DFT results

According to PBEsol, hexagonal CdS has a calculated direct gap Eg,dir of 1.082 eV. In experiments on it, the band gap is 2.4 eV (bulk).
According to PBEsol, Ga2AlP3 (P3m1, trigonal) ((0001)-plane biaxial strain: +2%, cell clamped out of plane) has a calculated direct gap Eg,dir of 1.479 eV.
According to HISS, InBiO4 (Cmmm, orthorhombic) ((001)-plane biaxial strain: +1.5%, cell clamped out of plane) has a calculated direct gap Eg,dir of 1.924 eV, an E(ε) − E(0) of 6.702 meV atom⁻¹ and an average of the two in-plane principal stresses (tension taken as positive) of 5.511 GPa.
According to sX-LDA, ordered Cs0.5Na0.5CdSb (P-3m1, trigonal) (remark: doubtful: the gap is so narrow that the bands may be crossed or inverted) has a calculated direct gap Eg,dir of 0.133 eV.
At the LDA level, ordered In0.5Ga0.25Al0.25P0.75Sb0.25 (Cm, monoclinic) (biaxial ε∥ = +2%, (001) plane) shows a calculated direct gap Eg,dir of 0.222 eV.
At the HSE06 level, β-Y2Si2O7 (C2/m, monoclinic) (biaxial ε∥ = -1%, (001) plane) shows a calculated direct gap Eg,dir of 6.699 eV.
According to HSE06, MgPb3Sn2Se6 (P3m1) has a calculated direct gap Eg,dir of 0.364 eV.
According to DD-r2SCANH, CaO3 (Aea2, orthorhombic) has a calculated direct gap Eg,dir of 6.658 eV.
According to SCAN0, Li2AcAlSe3S (Cm) has a calculated direct gap Eg,dir of 4.365 eV.
At the HSE06 level, HZnOF (Pnma) (+4.5% shear strain between [100] and [010]) shows a calculated direct gap Eg,dir of 4.770 eV, an E(ε) − E(0) of 1.946 meV atom⁻¹ and a shear stress of 1.442 GPa.
At the HSE06 level, MgAl2SeSTe2 (P1, triclinic) shows a calculated direct gap Eg,dir of 2.764 eV.
At the MGGAC level, Ga2AlPSb2 (Imm2, orthorhombic) (in the Ga2AlPAs2 lattice) shows a calculated direct gap Eg,dir of 1.017 eV.
According to LDA, Si5Sn (P3m1) (remark: doubtful: the gap is so narrow that the bands may be crossed or inverted) has a calculated direct gap Eg,dir of 0.565 eV.
According to HSE06+D3(BJ), TiPt2S3Se3 (Cm) (on the lattice of HfPt2S3Se3) has a calculated direct gap Eg,dir of 1.070 eV.
According to DD-r2SCANH, NaInTe2 (C2, monoclinic) has a calculated direct gap Eg,dir of 1.664 eV.
At the PBE0 level, SrGa2Se2Te2 (Cccm, orthorhombic) shows a calculated direct gap Eg,dir of 2.638 eV.